DFT results

Hf3WCN3 in Amm2, No. 38 by DFT-LDA (remark: doubtful: it includes the strain energy of another functional's geometry) → energy of formation -1.50 eV per atom
Al4AsSb3 in R3m, No. 160 by GGA-PBEsol → energy of formation -0.17 eV per atom
Ti5VC3 in P31m, No. 157 by SG4 → energy of formation -0.62 eV per atom
Cd2AsBr in I-42d, No. 122 by PET-OMAD-S (machine-learned potential) → energy of formation -0.36 eV per atom
SrLiBi in P63/mmc by SCAN → energy of formation -0.92 eV per atom
SrAgZn2Si2 in P-3m1, No. 164 by optB86b-vdW → energy of formation -0.14 eV per atom
MgHg3SeTe3 in R3m, No. 160 by PET-MAD-S 1.6 (machine-learned potential) → energy of formation -0.48 eV per atom
LiBiOSe in P4/nmm, No. 129 by MACE-MPA-0+D3(BJ) (machine-learned potential) → energy of formation -1.26 eV per atom
Nb2IrPt5 in I4/mmm, No. 139 by AM05 → energy of formation -0.53 eV per atom
In5N3As2 in R-3m, No. 166 by rMS-RPBEl (remark: doubtful: it includes the strain energy of another functional's geometry) → energy of formation 0.41 eV per atom
Sn5Se7 in C2/m, No. 12 by GGA-PBEsol → energy of formation -0.39 eV per atom
Ba3Sr3As4P2 in P-62m, No. 189 by rSCAN (remark: doubtful: it includes the strain energy of another functional's geometry) → energy of formation -1.25 eV per atom
ZnAl4Sb4S in R3m, No. 160 by r²SCAN → energy of formation -0.37 eV per atom
Na3SeF in Pm-3m, No. 221 by HSE → energy of formation -1.81 eV per atom
t-zirconium(IV) oxide by DFT-LDA (remark: doubtful: it includes the strain energy of another functional's geometry) → energy of formation -3.85 eV per atom [measured: ZrO2 (monoclinic, P21/c): formation enthalpy -258.1 kcal/mol]
AgGeSb in P63mc, No. 186 by r²SCAN → energy of formation 0.26 eV per atom
CuSi2 in P4/mmm, No. 123 by SCAN (remark: doubtful: it includes the strain energy of another functional's geometry) → energy of formation 0.33 eV per atom
Nb3Pt4 in I4/mmm by r2SCAN-L → energy of formation -0.60 eV per atom
InHSe in P-1, No. 2 by RPA@r2SCAN → energy of formation -0.40 eV per atom
Hg3SbAs2P3 in Cm, No. 8 by rVV10 → energy of formation 0.07 eV per atom
La3InS6 in R3 by r2SCAN+D3(BJ) (remark: doubtful: it includes the strain energy of another functional's geometry) → energy of formation -2.06 eV per atom
Mg3Rh2Cu in P4/mmm, No. 123 by rSCAN → energy of formation -0.39 eV per atom
SrSnSeO6 in P312, No. 149 by GGA-PBEsol → energy of formation -1.64 eV per atom
Ti2W2Ru in I4/mmm by rev-vdW-DF2 (remark: doubtful: it includes the strain energy of another functional's geometry) → energy of formation -0.37 eV per atom